First-principles data

Compound  Symmetry  Case  Functional  Remark  Result
Ni3Cu  C2/m  (001) surface, ending in half a plane of Cu over Ni  r²SCAN  -  Ni magnetic moment (topmost sites, within atomic spheres) 0.83 μB
C14H20CuN4O12Zn  P-1  (-111) facet, H-terminated, with H, O, H2O2, H and C2H beneath  r2SCAN+rVV10  -  Cu magnetic moment (topmost sites, within atomic spheres) 0.63 μB
HMoO9S2  P21/c  (100) facet, O-terminated, with O and S beneath  r2SCAN+U+rVV10  -  Mo magnetic moment (topmost sites, within atomic spheres) 0.42 μB
HoCo2Ge2  I4/mmm  (103) surface, ending in Co over Ge  r²SCAN  4f moments left out  Co magnetic moment (topmost sites, within atomic spheres) 1.72 μB
CrNiO4  Cmcm  (010) facet, terminated by 2 O, with Cr beneath  r2SCAN+U  -  Ni magnetic moment (topmost sites, within atomic spheres) 1.66 μB
SrVO3  P21/m  (010) surface, ending in SrVO3 over SrVO3  r2SCAN+U  -  V magnetic moment (topmost sites, within atomic spheres) 0.71 μB
florenskyite (FePTi)  -  (001) facet, Ti-terminated, with P beneath  r²SCAN  -  Fe magnetic moment (topmost sites, within atomic spheres) 2.58 μB
Sr2MnTeO6  I4/m  (101) surface, ending in half a plane of Mn over O  r2SCAN+U  -  Mn magnetic moment (topmost sites, within atomic spheres) 3.80 μB
Mn2NiP2V  Pmc21  (010) facet, Mn-terminated, with P beneath  r²SCAN  -  Mn magnetic moment (topmost sites, within atomic spheres) 3.59 μB; V magnetic moment (topmost sites, within atomic spheres) 1.58 μB
Sr4AlRuO8  Cmmm  (010) surface, ending in 2 O over 2 Sr  r²SCAN  -  Ru magnetic moment (topmost sites, within atomic spheres) 1.49 μB
AgF6Mo  P-1  (1-11) facet, F-terminated, with 2 F beneath  r2SCAN+U  -  Mo magnetic moment (topmost sites, within atomic spheres) 0.51 μB
Co2InZr2  P4/mbm  (110) facet, terminated by half a plane of In, with Zr beneath  r²SCAN  -  Co magnetic moment (topmost sites, within atomic spheres) 1.64 μB